Computed values

## LaTi3O7 (P21/m, monoclinic), Cl(O) (site 5 of 7), substituted fraction x = 1/28
HSE06 results
remark: doubtful: a missing or small moment may come from starting with too little spin, or none
substitution energy: 4.38 eV